crystal; system; method; remark; result
anti-aligned bilayer PtS2 under interlayer sliding (initial stacking AbC AcB, final stacking AbC BaC); stacking notation starts at the bottom, capitals mark anions; r2SCAN+rVV10; not checked against measurements; "shear domain wall energy (Frenkel-Kontorova model) 0.917 eV/nm; tensile domain-wall energy per unit length in the FK model 1.525 eV/nm; tensile domain wall width (Frenkel-Kontorova model) 5.48 nm"
the gas-phase dissociation InF3(NCMe) → InF2(NCMe) + F; NCMe: acetonitrile; r2SCAN-D4//ωB97X-D3(BJ); not checked against measurements; bond dissociation energy D_0 4.67 eV